Calculated properties

ZrVSiGe (space group Pmm2)
functional: PBEsol
volume: 15.9 Å3/atom

CaCdCl₄ (space group C2/m)
functional: PBE+D3(BJ)
remark: doubtful
mh* (harmonic average over directions): 1.515 m_e

cadmium(II) chloride (CdCl₂), freestanding sheet, two layers, parallel, Cl over a deeper Cl
functional: PBE+D3(BJ)
adhesion energy between the two layers: 0.181 J m-2

Mo₂Co₃Pt₃ (space group P4̄m2)
functional: PBEsol
net magnetic moment μ: 0.32 μB/atom

Pb₂FeSe₂Te (space group P3m1)
functional: PBEsol
volume: 25.4 Å3/atom

HfTiWMoSi4 (space group Pmm2), 1 + 1 superlattice
functional: PBE
electronic DOS in a window of about ±0.4 eV centered on the Fermi energy: 0.456 states/eV per atom

Co3Ni (space group Imm2)
functional: PBEsol
theoretical E_gap: 0.00 eV

FeCo₂Mn (space group P4/mmm)
functional: PBE
electronic DOS in a window of about ±0.4 eV centered on the Fermi energy: 1.542 states/eV per atom
near-EF spin polarization: 27.81 %
max. atomic spin moment ms: 1.621 μ_B